## bare anatase TiO2(101), ordered monolayer of the thiol C18H38S (R-SH → RS* + H*, R = octadecyl, H* on a surface anion)
optB88-vdW on rev-vdW-DF2 geometries results
remark: not checked against measurements; a small difference, which magnifies errors; at one density or more, not every molecule is bonded to the surface; at one density or more, protons moved, so the layer isn't quite the equation's product
incremental reaction energy per added molecule (3.45 → 5.17 nm⁻², negative if exothermic): -2.7 eV

## CHNH2 on Cu(111)
r2SCAN+rVV10//rev-vdW-DF2 results
remark: the same calculation in rev-vdW-DF2 missed its lab check
energy of formation from CH4(g), NH3(g) and H2(g): 2.11 eV

## Gd-doped polar orthorhombic Hf0.5Zr0.5O2 (Pca2₁) with Gd on 6.25% of cation sites and charge-compensating vacancies on 1.56% of O sites, epitaxially strained to the (001) plane of the polar phase at -2% biaxial strain, in its own lowest-energy orientation, single Hf15Zr15Gd2O63 SQS
DFT (LDA) results
remark: not checked against measurements; 4f levels left out
calculated band gap Eg (counting any defect levels): 3.38 eV

## pair of neutral Be and Sc atoms in vacuum, b = 0 trajectory on the lowest electronic state found, as a function of relative translational energy
scalar-relativistic CCSD(T) results
remark: not checked against measurements
internuclear separation at closest approach for E = 30 eV: 0.954 angstrom
internuclear separation at closest approach for E = 100 eV: 0.693 angstrom
internuclear separation at closest approach for E = 300 eV: 0.4605 angstrom
internuclear separation at closest approach for E = 1000 eV: 0.2817 angstrom
internuclear separation at closest approach for E = 3000 eV: 0.1595 angstrom

## clean (0001) facet of Ru, reaction Ru(tmm)(CO)3 → C7H5O3Ru* + H* (by C-H scission; Ru(tmm)(CO)3 = tricarbonyl(trimethylenemethane)ruthenium) at a full inhibitor layer of HCOOH (bound by HCOOH → CHO2* + ½ H2; 7.6 per nm²), less one molecule per cell,, surface cell area 1.57 nm²
rev-vdW-DF2//r2SCAN+rVV10 results
remark: not checked against measurements; the inhibitors move aside, over an unknown barrier
energy of the adsorbed products relative to the separated reactants: 1.01 eV

## a shorted capacitor of wurtzite AlN (0001) between Pt(111) electrodes, 8 cation planes thick, fcc Pt strained to fit the film, abrupt single-domain model, planes counted from the interface that the polarization points away from
r2SCAN+rVV10 results
remark: not checked against measurements; an electrode reconstructed
out-of-plane polar shift between the cation and anion sublattices at cation layer 1: 0.51 angstrom
out-of-plane polar shift between the cation and anion sublattices at cation layer 2: 0.59 angstrom
out-of-plane polar shift between the cation and anion sublattices at cation layer 3: 0.59 angstrom
out-of-plane polar shift between the cation and anion sublattices at cation layer 4: 0.59 angstrom
out-of-plane polar shift between the cation and anion sublattices at cation layer 5: 0.59 angstrom
out-of-plane polar shift between the cation and anion sublattices at cation layer 6: 0.59 angstrom

## gas-phase dissociation TeMe(vinyl)⁺ → Te(vinyl) + CH3⁺
ωB97M-V//ωB97X-D3(BJ) results
remark: not checked against measurements
E_diss at 0 K: 4.25 eV

## hydroxylated α-Al2O3(1-102), with 4.1 terminal OH and 4.1 bridging OH per nm², reaction O-H* + SiMe3(NMe2) → O-SiMe3* + HNMe2 (first ligand exchange), 1.22 nm² supercell
r2SCAN+rVV10 results
remark: this method missed its lab check on barriers; other bonds change too; the saddle may be that of another motion
activation barrier relative to the adsorbed state: 0.25 eV
ETS − E(separated reactants): -0.61 eV
reverse barrier from the adsorbed products: 0.99 eV
energetic span of the reaction path, desorption included (largest rise from any state to a later one): 0.59 eV

## monoclinic ordered Sc0.125Al0.875N (space group Cm), Ni(Al) defect, atomically ordered alloy, substitution at the 2a Wyckoff site, 4 neighbouring N atoms, average site–N distance 1.91 Å
DFT-r2SCAN results
m_loc(Ni), q = -2, PAW-sphere projection: 0.98 Bohr magnetons

## RP Sr4Ti3O10, (001) film at +3% biaxial strain, space group Aea2, the ideal Ruddlesden-Popper cell's axes a ≤ b, single domain at 0 K and fixed strain
DFT-PBEsol results
remark: the same calculation in r2SCAN+rVV10 missed its lab check; the Ruddlesden-Popper cell can't hold tilts that may lower it; the cell is polar, so this may be a frozen ferroelectric's response
Tr(ε_static)/3: 42.0
out-of-plane ε(0): 27.0
static κ along the a axis: 49.6
static permittivity in the b direction: 49.6
zero-frequency relative permittivity for E ∥ c: 27.0

## amorphous HfO2 surface at a coverage of 6.7 OH per nm², S atom (bonded to H and C, and to Hf of the surface) of intact adsorbed PhSH, coverage = 0.84/nm2
PBEsol ΔSCF on r2SCAN+rVV10 geometries results
remark: not checked against measurements; one small patch, and a learned potential made the glass
core-level S 2p3/2 binding-energy shift (relative to S bonded to H and C in gaseous PhSH): -0.79 eV

## antipolar o-ZrO2 (Pbca) with 6.25% Sr cation substitution compensated by 3.12% vacancies on the O sublattice, no applied stress, one SQS realization with cell contents Zr30Sr2O62
DFT-r2SCAN results
remark: not checked against measurements
relative energy with respect to the ferroelectric Pca2_1 phase: -19.9 meV per formula unit

## an isolated pair of neutral V and Ge atoms, lowest electronic state found, relative to the separate atoms
scalar-relativistic PBE0 results
remark: not checked against measurements
interaction energy at a separation of 0.6 Å: 667.5 eV
interaction energy at a separation of 0.7 Å: 396.7 eV
interaction energy at a separation of 0.8 Å: 249.5 eV
interaction energy at a separation of 0.9 Å: 158.9 eV
interaction energy at a separation of 1 Å: 100.8 eV
interaction energy at a separation of 1.1 Å: 63.52 eV

## bare TiN(100) slab, RuO4 adsorbed on a full inhibitor layer of pivalic acid (bound by tBuCOOH → C5H9O2* + ½ H2; 3.9 per nm²), in-plane cell area 1.78 nm², pressure of the gas 10 Pa
transition-state theory on rev-vdW-DF2//r2SCAN+rVV10 results
remark: not checked against measurements; each molecule is taken to wait as the bound ion; its electronic state is in doubt; the adsorbed precursor is ionized, so this holds only at about one per cell; the reference layer relaxed to a lower form; with estimated vibrations
common logarithm of the fraction of sites occupied by the intact molecule at equilibrium at 250 °C, disregarding reactions: -3.6

## amorphous mixed oxide of indium, gallium and zinc in the atomic proportions 5:1:3, O atom (bonded to 1 In and 3 Zn; 2.58 Å from the defect) at interstitial H (charge -1; as H on metal; nearest metals Zn at 1.7 Å, In at 1.9 Å, In at 2.9 Å, Zn at 3.1 Å and In at 3.5 Å)
HSE06 on r2SCAN geometries results
remark: such values missed their lab check; a learned potential made the glass; usually not the lowest form at this charge; includes a lasting rearrangement of the glass
¹⁷O C_Q: -2.88 MHz

## (001) face of silicon (2×1 structure, rest of the surface covered with H), band of the symmetric Si-H stretch of SiH3 bonded to Ge (one mode per cell) at the reacting site after the step SiH3Cl(g) → SiH3* + Cl* (at the two atoms of one dimer (bare Ge and bare Ge)), 2.4 nm² surface cell
DFT-PBEsol results
remark: the product may have lower forms
harmonic frequency: 2137 cm⁻¹

## 0.781 at.% In-substituted Ge (Fd-3m, impurity density 3.4×10²⁰ cm⁻³), periodic impurity array (q = 0), undoped r2SCAN latt. params., site sym. -43m
DFT-r2SCAN results
remark: not checked against measurements
average distance from In to its nearest neighbors: 2.555 angstrom
displacement Δr of In relative to the host lattice site: 0.00 angstrom
mean nearest-neighbour distance at the substitution site in the pristine host: 2.458 angstrom

## Ga adatom on freestanding h-BN monolayer with a one-ring, six-atom pore, 6 rim atoms each bonded to one H, transition state for permeation through the layer
r2SCAN+rVV10 results
structural deformation energy of the sheet: 1.07 eV

## a-Si3N4 slab terminated by NH2 (4.3 nm⁻²) and NH (4.3 nm⁻²), reaction N-H* + HfCl4 → N-HfCl3* + HCl at a full inhibitor layer of 2,2,6,6-tetramethyl-3,5-heptanedione (enol) (bound by Hthd + NH2* → C11H19O2* + NH3; 1.7 per nm²), less one molecule per cell,, in-plane cell area 1.16 nm², pressure of the gas 10 Pa
transition-state theory on r2SCAN+rVV10 results
remark: not checked against measurements; its edge-sharing tetrahedra may be unusually reactive; one patch of a glass that a learned potential made; the reference layer relaxed to a lower form; the slab has a lower form; with estimated vibrations
log10 of the site-normalized net reaction rate in s⁻¹ at 150 °C, with competing channels neglected: -1.7
log10 of the site-normalized net reaction rate in s⁻¹ at 250 °C, with competing channels neglected: 1.1
log10 of the site-normalized net reaction rate in s⁻¹ at 350 °C, with competing channels neglected: 3.0

## gaseous Rh(OAc)3, name: tris(acetato)rhodium
binary-encounter-Bethe (BEB) theory on Hartree-Fock orbitals with an ωB97M-V threshold results
remark: not checked against measurements; its ionization threshold is unsure; Hartree-Fock's electronic state may differ from DFT's
maximum total electron-impact ionization cross section: 24.2 Å²
peak position of the electron-impact ionization cross section: 94 eV

## reaction MoF6(g) + SiH2I2(g) → Mo(s) + SiF4(g) + 2 HF(g) + 2 I(g)
r2SCAN+rVV10//rev-vdW-DF2 results
remark: this method missed its lab check, putting depositions too far uphill
reaction energy from total electronic energies: -0.40 eV
reaction free energy at 200 °C with each gas at 1 bar: -1.92 eV
reaction free energy at 300 °C with each gas at 1 bar: -2.26 eV
reaction free energy at 400 °C with each gas at 1 bar: -2.60 eV

## aqueous [Fe(C2H3N3)(OH)(H2O)4]²⁺, octahedral, sextet, ligand bound by 1 ring N, protonated at ring N; ligand, in any protonation state: 1,2,3-triazole
ωB97M-V/SMD//B3LYP-D4 with no outer waters results
orbital energy of the HOMO: -10.542 eV
E_LUMO (possibly a diffuse state): -1.545 eV
implicit-solvent free energy of solvation: -840.3 kJ/mol
magnitude of the dipole moment with the center of mass as origin: 7.29 D

## hydroxylated α-cristobalite SiO2(101) with 4.9 single silanols per nm², reaction O-Hf(C5H5)(NMe2)2* + HCOOH → O-Hf(C5H5)(NMe2)(O2CH)* + HNMe2 (co-reactant's ligand exchange; following O-H* + HfCp(NMe2)3 → O-Hf(C5H5)(NMe2)2* + HNMe2; the grafted Hf is bonded to one O of the surface), 1.63 nm² supercell
r2SCAN+rVV10 results
remark: this method missed its lab check on barriers
activation barrier relative to the adsorbed state: 0.06 eV
ETS − E(separated reactants): -0.39 eV
reverse barrier from the adsorbed products: 1.04 eV
energetic span of the reaction path, desorption included (largest rise from any state to a later one): 0.65 eV

## 5-layer stack of MoS2 in AbA BcB CaC BcB CaC stacking, sites labeled bottom to top, uppercase for anions and lowercase for cations
r2SCAN+rVV10 results
remark: not checked against measurements
⟨φ⟩_5 − ⟨φ⟩_4 (layer averages of the electrostatic potential at the atoms, numbered from the lowest layer): -61.6 mV
Δne transferred upwards from layer 4 to layer 5: 1.81 ×10¹² cm⁻²